Simulation summary

SbSe2 in C2/m, sheet, 2 layers
functional: TASK
remark: doubtful
electron affinity: 3.33 eV

PbB2O3F2 in P31m, atomically thin sheet, 1-layer
functional: TPSS
remark: doubtful
electron affinity: 6.77 eV

LaTeO4F in C2/m, (010) surface, 7.6 Å film
functional: HSE06 hybrid DFT
electron affinity: 3.42 eV

(11-20) BaVAsO6 surface in P312, thickness t = 5.0 Å
functional: HISS
electron affinity: 3.99 eV

zinc tetracyanoborate (ZnB2C8N8), neutral C on the N site (site 2 of 2) in a sheet, 19-atom simulation cell
functional: r2SCAN meta-GGA
remark: doubtful
electron affinity: 8.89 eV

Mg3ZnO4 in P4/nmm, (100) surface, 4.5 Å film
functional: GGA-PBEsol
electron affinity: 3.73 eV

RbHgBr3 (rubidium mercury bromide) in C2/m, (001) surface, thickness t = 5.1 Å
functional: r2SCAN meta-GGA
electron affinity: 3.66 eV

(100) BeCN2 surface in I-4m2, thickness t = 11.8 Å
functional: WC
electron affinity: 2.21 eV